Calculated properties

Compound	Space group	Theory	Density of states at the Fermi level [per eV per atom]
MnFeSi4	P4/mmm	DFT-r2SCAN	0.34
Al$_{3}$AuY$_{4}$	No. 123	DFT-r2SCAN	0.52